Cl substituting for Cu at the coincidence interface of Al-terminated θ-CuAl2(001) with Ti(0001), one solute atom per 1.08 nm², matched at 3:15 surface cells, rotated by 15°, Ti strained by 0.1% and -3.6% | r2SCAN (remark: not checked against measurements; an idealized interface, with no sites tried inside the Ti; the partner has distorted; may depend strongly on the coverage; the host has moments that may be an artifact; the interface was relaxed in a higher electronic state; the conductor would break within itself first; the fracture surfaces are metastable) | free-surface segregation energy from its most stable form, off the lattice sites beside an empty Cu site, in bulk CuAl2 (negative if bound) (solute on the Ti fracture surface) -5.01 eV
θ-CuAl2 with S substituted on Cu sites at the (101)[010] symmetric tilt grain boundary, one solute atom per 0.92 nm² | r2SCAN (remark: not checked against measurements; a lower structure of the clean boundary exists) | free-surface segregation energy from its most stable form, off the lattice sites beside an empty Cu site, in bulk CuAl2 (negative if bound) (solute at its most stable site on either fracture surface) -2.44 eV